Calculated properties

Task: estimate the r2SCAN+rVV10 result for AuInS2 in Pnma, no. 62.
Answer: mean Bader charge (Au) 0.15 e, mean Bader charge (In) 1.39 e and mean Bader charge (S) -0.77 e

Q: What does r2SCAN give for Y6CoPt2 in P21/c, no. 14?
A: The mean Bader charge (Y) is 1.27 e, the mean Bader charge (Co) is -2.19 e and the mean Bader charge (Pt) is -2.73 e.